First-principles data

Formula & System & Method & Remark & Intrinsic-atomic-orbital (IAO) charge of Si (ground state) [e] \\
\hline
(110)Si/SiO$_{2}$ structure & Si atom (bonded to 1 H at 1.59 Å and 3 Si at 2.34 to 2.35 Å; bonded to the added H; 6.2 Å into the Si from the interface) at interstitial H (charge +1; 7.6 Å into the Si from the interface) in a stack & HSE06 & one small model of the interface & 0.22 \\